First-principles data

## orthorhombic Li2NbO3 (Immm, No. 71)
RPA@r2SCAN results
formation energy: -2.50 eV per atom

## CdZn3Se3Te (Ima2)
DFT (r2SCAN) results
formation energy: -0.73 eV per atom

## orthorhombic Ag4InSn2Sb (Pmm2, No. 25)
DFT (PBEsol) results
formation energy: 0.02 eV per atom

## tetragonal AgAl2Te4 (P-42m, No. 111)
r2SCAN+D4 results
formation energy: -0.38 eV per atom

## rhombohedral CaPd4In2Sn (R-3m, No. 166)
DFT (r2SCAN) results
formation energy: -0.61 eV per atom

## tetragonal TiAl2 (I4_1/amd, No. 141)
DFT (PBEsol) results
formation energy: -0.44 eV per atom

## monoclinic Ag4Au5Mn (P2/m, No. 10)
optB88-vdW results
remark: not the ground state; doubtful: it includes the strain energy of another functional's geometry
formation energy: -0.03 eV per atom

## rhombohedral Ba4ZrSn2RuO12 (R-3m, No. 166)
DFT (PBEsol) results
formation energy: -2.47 eV per atom

## cubic VIn4 (Im-3m, No. 229)
DFT (r2SCAN) results
formation energy: -0.02 eV per atom

## tetragonal Sr2ZnBN3 (P4/mmm, No. 123)
MACE-MPA-0 (machine-learned potential) results
formation energy: -0.60 eV per atom

## La5Ga4 (C2/m)
DFT (PBEsol) results
formation energy: -0.52 eV per atom

## Ta4Mo3 (R3m)
DFT (r2SCAN) results
formation energy: -0.11 eV per atom

## tetragonal Rh2ZnNiBi8 (I4/mmm, No. 139)
hybrid DFT (HSE06) results
formation energy: -0.13 eV per atom

## tetragonal PbO2 (I4_1/amd, No. 141)
DFT (PBEsol) results
formation energy: -0.86 eV per atom
experiment: PbO2 (β, P42/mnm): formation enthalpy -66.12 kcal/mol, or -0.9557 eV/atom (298 K)

## Fe3Rh5 (P4/mmm)
PET-OMat-S (machine-learned potential) results
formation energy: -0.01 eV per atom

## monoclinic Ca3TaO6 (C2/m, No. 12)
DFT (PBEsol) results
formation energy: -2.88 eV per atom

## tetragonal NpSbS (P4/nmm, No. 129)
PET-OMat-S (machine-learned potential) results
formation energy: -0.93 eV per atom

## Pb2Hg3SeTe4 (I4mm)
SG4 results
remark: doubtful: it includes the strain energy of another functional's geometry
formation energy: -0.12 eV per atom

## Cs3RbK2P2 (P3m1)
DFT (r2SCAN) results
formation energy: -0.32 eV per atom

## Pt7Ge (Fm-3m)
OFR2 results
formation energy: -0.12 eV per atom

## orthorhombic Au2CdSnS4 (Pmn2_1, No. 31)
PET-OMat-S (machine-learned potential) results
formation energy: -0.26 eV per atom

## NbVSe4 (Pm)
r2SCAN+D3(BJ) results
formation energy: -0.92 eV per atom

## tetragonal YLa2O4Cl (P4/mmm, No. 123)
DFT (r2SCAN) results
formation energy: -3.61 eV per atom

## Hf4ZnGaN2 (P-6m2)
PET-OMat-S (machine-learned potential) results
formation energy: -1.07 eV per atom

## GeSb (Pmna)
r2SCAN+SOC results
remark: doubtful: it includes the strain energy of another functional's geometry
formation energy: 0.34 eV per atom

## tetragonal As2O2Se (I4/mmm, No. 139)
DFT (PBEsol) results
formation energy: -0.59 eV per atom

## Ti4Mo3 (C2/m)
DFT (LDA) results
remark: doubtful: it includes the strain energy of another functional's geometry
formation energy: -0.12 eV per atom

## monoclinic Zr2SnSSe5 (Cm, No. 8)
rev-vdW-DF2 results
formation energy: -1.01 eV per atom

## Sb2Ga2S5Se (C2)
DFT (r2SCAN) results
formation energy: -0.45 eV per atom

## orthorhombic In4AlAs4Sb (Imm2, No. 44)
DFT (PBEsol) results
formation energy: -0.19 eV per atom

## rhombohedral CsLuO2 (R-3m, No. 166)
DFT (r2SCAN) results
remark: doubtful: it includes the strain energy of another functional's geometry
formation energy: -2.88 eV per atom

## tetragonal V2FeGaN (P4/mmm, No. 123)
DFT (r2SCAN) results
formation energy: -0.53 eV per atom